formula  case  method  remark  result
CH2CH2CO* → CHCH2CO* + H* on Ir(100)  -  harmonic transition-state theory on optB88-vdW//rev-vdW-DF2  the same calculation in rev-vdW-DF2 missed its lab check on barriers  log10 of the rate constant of the forward reaction in s⁻¹ at 200 °C 10.3; log10 of the rate constant of the forward reaction in s⁻¹ at 300 °C 10.9; log10 of the rate constant of the forward reaction in s⁻¹ at 400 °C 11.4; log10 kb (s⁻¹ per site, unit coverages) at 300 °C 7.6
Ti5Si3(0001), Si/Ti-terminated: cyclo[CH2CH2CH2CH2CH2]* → cyclo[CH2CH2CH2CH2CH]* + H*  -  harmonic transition-state theory on RPBE//rev-vdW-DF2  the program warned about an electronic state; the reactant is unbound in this method, so this means little  log10 of the rate constant of the forward reaction in s⁻¹ at 200 °C 11.1; log10 of the rate constant of the forward reaction in s⁻¹ at 300 °C 11.4; log10 of the rate constant of the forward reaction in s⁻¹ at 400 °C 11.7
the reaction CH3CH(CH)N* → CH3C(CH)N* + H* on Co/Si-terminated CoSi2(110)  -  harmonic transition-state theory on rev-vdW-DF2  this method missed its lab check on barriers  log10 of the rate constant of the forward reaction in s⁻¹ at 200 °C 7.6; log10 of the rate constant of the forward reaction in s⁻¹ at 300 °C 8.6; log10 of the rate constant of the forward reaction in s⁻¹ at 400 °C 9.3; log10 kb (s⁻¹ per site, unit coverages) at 300 °C 6.9
scission of surface-bound CCCC into surface-bound CCC and a carbon adatom on the Al/Ru termination of RuAl(110)  -  harmonic transition-state theory on rev-vdW-DF2  this method missed its lab check on barriers  log10 of the rate constant of the forward reaction in s⁻¹ at 200 °C 0.2; log10 of the rate constant of the forward reaction in s⁻¹ at 300 °C 2.5; log10 of the rate constant of the forward reaction in s⁻¹ at 400 °C 4.1; log10 kb (s⁻¹ per site, unit coverages) at 300 °C 1.0
Hf(NH3)Br3* dissociation into HfBr3* and NH3* on the Hf/N-terminated HfN(100) surface  -  harmonic transition-state theory on RPBE//rev-vdW-DF2  -  log10 of the rate constant of the forward reaction in s⁻¹ at 200 °C 4.5; log10 of the rate constant of the forward reaction in s⁻¹ at 300 °C 5.9; log10 of the rate constant of the forward reaction in s⁻¹ at 400 °C 7.0
reaction AlFI3* → AlFI2* + I* on Al-terminated D023-ZrAl3(110)  -  harmonic transition-state theory on optB88-vdW//rev-vdW-DF2  the same calculation in rev-vdW-DF2 missed its lab check on barriers  log10 of the rate constant of the forward reaction in s⁻¹ at 200 °C 8.0; log10 of the rate constant of the forward reaction in s⁻¹ at 300 °C 8.8; log10 of the rate constant of the forward reaction in s⁻¹ at 400 °C 9.4; log10 kb (s⁻¹ per site, unit coverages) at 300 °C -0.9
the reaction Mo(C6H6)2* → Mo(cyclo[CCHCHCHCHCH])(C6H6)* + H* on Si-terminated tetragonal MoSi2(112) precovered with 4.8 H per nm²  1.65 nm² cell  harmonic transition-state theory on rev-vdW-DF2  this method missed its lab check on clean surfaces' barriers; the surface itself rearranges; may be too fast, as any rise to the separated fragments isn't counted  log10 of the rate constant of the forward reaction in s⁻¹ at 200 °C 0.8; log10 of the rate constant of the forward reaction in s⁻¹ at 300 °C 2.7; log10 of the rate constant of the forward reaction in s⁻¹ at 400 °C 4.1
elementary step Al(CH3)2Cl(ads) → Al(CH3)2(ads) + Cl(ads) on NiAl(110) terminated by both Al and Ni, at a 1-dimethylamino-2-propoxide precoverage of 2.4 nm⁻²  1.64 nm² cell, dmap: 1-dimethylamino-2-propoxide  harmonic transition-state theory on rev-vdW-DF2  this method missed its lab check on clean surfaces' barriers; the layer has a lower arrangement that the search missed; may be too fast, as any rise to the separated fragments isn't counted  log10 of the rate constant of the forward reaction in s⁻¹ at 200 °C 10.1; log10 of the rate constant of the forward reaction in s⁻¹ at 300 °C 10.5; log10 of the rate constant of the forward reaction in s⁻¹ at 400 °C 10.9
the reaction H2* → 2 H* on Ru(0001) precovered with 9.8 NH per nm²  1.02 nm² cell  harmonic transition-state theory on rev-vdW-DF2  this method missed its lab check on clean surfaces' barriers; the layer rearranges into a higher form than its reference, and a lower one may exist; getting through the layer probably has a higher barrier  log10 of the rate constant of the forward reaction in s⁻¹ at 200 °C 10.4; log10 of the rate constant of the forward reaction in s⁻¹ at 300 °C 10.5; log10 of the rate constant of the forward reaction in s⁻¹ at 400 °C 10.5; log10 kb (s⁻¹ per site, unit coverages) at 300 °C 10.2; log10(reaction probability per collision from the gas) at 300 °C, site blocking by the layer ignored -2.1
reaction Ti(N(CH3)2)3(Cp)* → Ti(N(CH3)2)2(Cp)* + N(CH3)2* on Si-terminated C54-TiSi2(111) precovered with 8.8 Si per nm²  slab area 1.82 × 10⁻¹⁴ cm² per cell  harmonic transition-state theory on rev-vdW-DF2  this method missed its lab check on clean surfaces' barriers; the surface itself rearranges; the search may have missed a lower arrangement of the layer; may be too fast, as any rise to the separated fragments isn't counted  log10 of the rate constant of the forward reaction in s⁻¹ at 200 °C 6.7; log10 of the rate constant of the forward reaction in s⁻¹ at 300 °C 7.8; log10 of the rate constant of the forward reaction in s⁻¹ at 400 °C 8.5; log₁₀ of the surface reaction probability per collision from the gas phase at 300 °C -0.8
CHCHCHCHCHCH* → CHCHCHCCHCH* + H* on Rh(100)  -  harmonic transition-state theory on optB88-vdW//rev-vdW-DF2  the same calculation in rev-vdW-DF2 missed its lab check on barriers  log10 of the rate constant of the forward reaction in s⁻¹ at 200 °C 7.8; log10 of the rate constant of the forward reaction in s⁻¹ at 300 °C 8.8; log10 of the rate constant of the forward reaction in s⁻¹ at 400 °C 9.5; log10 kb (s⁻¹ per site, unit coverages) at 300 °C 7.5
formation of 2 NH2* from N2H4* on Mo(110) at a precoverage of 2.9 (CH3)3CN nm⁻²  slab area 1.75 × 10⁻¹⁴ cm² per cell  harmonic transition-state theory on rev-vdW-DF2  this method missed its lab check on clean surfaces' barriers  log10 of the rate constant of the forward reaction in s⁻¹ at 200 °C 10.3; log10 of the rate constant of the forward reaction in s⁻¹ at 300 °C 10.8; log10 of the rate constant of the forward reaction in s⁻¹ at 400 °C 11.2; log10 kb (s⁻¹ per site, unit coverages) at 300 °C -15.1
reaction Al(C2H5)(Cp)* → Al(C2H5)* + (Cp)* on Al/Cu-terminated θ-CuAl2(101)  -  harmonic transition-state theory on optB88-vdW//rev-vdW-DF2  the same calculation in rev-vdW-DF2 missed its lab check on barriers  log10 of the rate constant of the forward reaction in s⁻¹ at 200 °C 10.4; log10 of the rate constant of the forward reaction in s⁻¹ at 300 °C 10.9; log10 of the rate constant of the forward reaction in s⁻¹ at 400 °C 11.1; log10 kb (s⁻¹ per site, unit coverages) at 300 °C 10.5
CH2NH* → CH2N* + H* step on the (001) face of Al/Cu-terminated η2-CuAl, indexed with b < c < a  -  harmonic transition-state theory on RPBE//rev-vdW-DF2  -  log10 of the rate constant of the forward reaction in s⁻¹ at 200 °C -1.6; log10 of the rate constant of the forward reaction in s⁻¹ at 300 °C 1.4; log10 of the rate constant of the forward reaction in s⁻¹ at 400 °C 3.4; log10 kb (s⁻¹ per site, unit coverages) at 300 °C 3.0; log₁₀ of the surface reaction probability per collision from the gas phase at 300 °C -3.9
fragmentation of adsorbed SiH4 into adsorbed SiH3 and one hydrogen adatom on the Si-terminated (112) face of tetragonal WSi2 with silicon predeposited at an areal density of 14.5 atoms/nm²  slab area 1.24 × 10⁻¹⁴ cm² per cell  harmonic transition-state theory on r2SCAN+rVV10//rev-vdW-DF2  the same calculation in rev-vdW-DF2 missed its lab check on clean surfaces' barriers; the surface itself rearranges; the layer rearranges into a lower form than its reference; an adsorbed state may be short-lived; the search may have missed a lower arrangement of the layer  log10 of the rate constant of the forward reaction in s⁻¹ at 200 °C 6.9; log10 of the rate constant of the forward reaction in s⁻¹ at 300 °C 7.6; log10 of the rate constant of the forward reaction in s⁻¹ at 400 °C 8.1
step H2* + Cl* → HCl* + H* on Ni/Si-terminated NiSi(111) at a pre-existing Cl coverage of 6.9 per nm²  slab area 1.16 × 10⁻¹⁴ cm² per cell  harmonic transition-state theory on r2SCAN+rVV10//rev-vdW-DF2  the same calculation in rev-vdW-DF2 missed its lab check on clean surfaces' barriers; the layer rearranges into a higher form than its reference, and a lower one may exist  common logarithm of the rate constant of the forward reaction in s⁻¹ per site, at 200 °C and unit coverages 0.3; common logarithm of the rate constant of the forward reaction in s⁻¹ per site, at 300 °C and unit coverages 1.9; common logarithm of the rate constant of the forward reaction in s⁻¹ per site, at 400 °C and unit coverages 3.0; log10 kb (s⁻¹ per site, unit coverages) at 300 °C 8.2